Calculated properties

We ran HSE06 hybrid DFT on the ScInS2(0001) surface in No. 194 (terminated by a half layer of In, with S beneath, from the bulk band edges) and found that its electron affinity χ is 3.39 eV.
We ran HSE06 hybrid DFT on the Ag2Cr2GeS6(010) surface in No. 12 (terminated by a half layer of GeS2, with AgCr beneath, from the bulk band edges) and found that its electron affinity χ is 4.69 eV.
When the ZrSi2O6(11-1) surface in No. 15 (O-terminated, with Si beneath, from the bulk band edges) is calculated with r2SCAN meta-GGA, the electron affinity χ is 3.04 eV.
We ran r2SCAN meta-GGA on the (111) surface of LaCu2O4 in C2/c (ending in Cu over O, from the bulk band edges) and found that its electron affinity χ is 4.59 eV.